DFT results

compound & space group & functional & result \\
\hline
Cd2MgLu & Fm-3m, No. 225 & DFT-r2SCAN & intrinsic resistivity at 300 K 9 uOhm cm \\
WTiLi2O6 & R3, No. 146 & DFT-r2SCAN & calculated minimum vertical gap between the valence and conduction bands 3.48 eV \\